At the DFT (r2SCAN) level, the 119Sn Mössbauer spectrum of SnNbS<sub>2</sub> [P6<sub>3</sub>/mmc, no. 194] shows an isomer shift against CaSnO3 or SnO2 (Sn) of 3.08 mm/s, a quadrupole splitting (Sn) of -1.18 mm/s, a field gradient Vzz (Sn) of 14.2 ×10²¹ V/m² and a field gradient's asymmetry (Sn) of 0.00. At the DFT (r2SCAN) level, the 119Sn Mössbauer spectrum of Zr<sub>3</sub>SnO<sub>4</sub>F<sub>6</sub> [Fm-3m, no. 225] shows an isomer shift against CaSnO3 or SnO2 (Sn) of 4.57 mm/s and a quadrupole splitting (Sn) of 0.00 mm/s.